DFT results

Formula & Space group & System & Functional & Remark & Result \\
\hline
K$_2$YO$_6$I & #225 & under biaxial strain of +3% in the (001) plane, other dimensions fixed & DFT-PBEsol & without LO-TO splitting & highest optical phonon frequency at Γ 727 cm⁻¹ \\
V$_2$NiCu & #123 & - & DFT (r2SCAN) & - & mean atomic volume 12 Å3/atom \\
V$_3$C$_2$N & #71 & +0.5% equibiaxial strain in (001) & DFT (r2SCAN) & - & unit-cell parameter a 2.935 angstrom; cell parameter along the b axis 4.140 angstrom; lattice parameter c 8.763 angstrom; density 5.953 g cm⁻³; mean nearest-neighbour distance 2.044 angstrom; d$_{min}$(C–first shell) 2.032 angstrom \\
Cd5Se3Te2 & Imm2 & -0.8% biaxial strain in the (010) plane & DFT-PBEsol & - & mean atomic volume 30 Å3/atom \\
Ca$_3$GeF$_2$ & #63 & - & PBE0 & - & mean atomic volume 22 Å3/atom \\
Y$_2$AsN & #123 & external pressure of 2.5 GPa & DFT (r2SCAN) & - & unit-cell parameter a 3.803 angstrom; lattice parameter c 5.412 angstrom; density 5.660 g cm⁻³; mean nearest-neighbour distance 2.689 angstrom; d$_{min}$(As–first shell) 2.689 angstrom; longest As–neighbour distance in the first coordination sphere 2.706 angstrom \\
Pb$_4$SnTe$_5$ & #166 & - & DFT-PBEsol & - & mean atomic volume 33 Å3/atom \\
K$_2$Ag$_2$ThS$_4$ & #12 & ε_[100] = -1.6%, uniaxial & B3PW91 & - & calculated energy gap 2.9 eV \\
CsKS$_2$ & #44 & - & DFT-PBEsol & doubtful: two programs disagree under PBEsol & hole conductivity effective mass (directional harmonic mean) 3.184 mₑ \\
rhombohedral BiAlO$_3$ & - & +2.4% equibiaxial strain in (11$\bar{2}$0) & optB88-vdW & - & calculated energy gap 2.6 eV \\
Pd3S2 & R32 & - & hybrid DFT (HSE06) & without LO-TO splitting & highest optical phonon frequency at Γ 276 cm⁻¹ \\
Au$_2$GeO$_3$ & #9 & - & DFT-PBEsol & - & bulk modulus B 81 GPa \\